- amorphous InGaZnO4 with a low mass density of 5.53 g cm⁻³, O atom (bonded to 1 In, 2 Ga and 1 Zn; 3.70 Å from the defect) at interstitial H (charge +1; as a hydroxyl; nearest metals In at 2.6 Å, In at 2.6 Å, In at 2.7 Å, Ga at 2.8 Å and Ga at 2.8 Å): HSE06 on r2SCAN geometries (remark: such values missed their lab check; a learned potential made the glass; includes a lasting rearrangement of the glass) NQCC C_Q for ¹⁷O -2.65 MHz